First-principles data

Formula & Space group & Functional & Remark & Mixing enthalpy with respect to P4/mmm K$_5$PtAgO$_2$ and P4/mmm K$_5$PdAgO$_2$ [meV per atom] \\
\hline
K$_{10}$PdPtAg$_2$O$_4$ & #139 & vdW-DF-cx & doubtful: it includes the strain energy of another functional's geometry & -0.102 \\